With DFT-PBEsol, we obtain for SrPb3O4 (Pm-3m) (remark: doubtful: the cell and its end members may not have kept one structure) a SrO–PbO mixing energy (Fm-3m endmembers as reference) of -31.62 meV per atom. With hybrid DFT (HSE06), we obtain for SrPbO2 (P4/mmm) (remark: doubtful: it includes the strain energy of another functional's geometry) a SrO–PbO mixing energy (Fm-3m endmembers as reference) of -48.37 meV per atom.